DFT results

gas-phase reaction Os(CO)5 → Os(CO)4 + CO by a collision-limit estimate on CCSD(T)//PBE0-D3(BJ) (remark: not checked against measurements) -> log10 of an upper bound on the high-pressure rate constant in s⁻¹ (200 °C) 0.8, log10 of an upper bound on the high-pressure rate constant in s⁻¹ (300 °C) 3.8, log10 of an upper bound on the high-pressure rate constant in s⁻¹ (400 °C) 5.9
gas-phase reaction ReCp(CO)2(NH3) → ReCp(CO)2 + NH3 by a collision-limit estimate on ωB97M-V//PBE0-D3(BJ) (remark: not checked against measurements) -> log10 of an upper bound on the high-pressure rate constant in s⁻¹ (200 °C) 0.4, log10 of an upper bound on the high-pressure rate constant in s⁻¹ (300 °C) 3.4, log10 of an upper bound on the high-pressure rate constant in s⁻¹ (400 °C) 5.5